Computed values

hybrid DFT (HSE06) run on MgB2C2 (Cmce), B 1s core level finished: core-level binding energy referenced to the VBM = 186.65 eV
DFT (r2SCAN) run on tetragonal ordered Hf0.75Zr0.25O2 (I-42m, tetragonal), Hf 4f XPS peak, reference: hafnium, in space group 194 finished: core-level binding energy referenced to the VBM = 14.15 eV, chemical shift of the core level = -0.05 eV, core-level shift in the initial-state approximation = -1.93 eV, relaxation contribution to the binding energy shift = 1.88 eV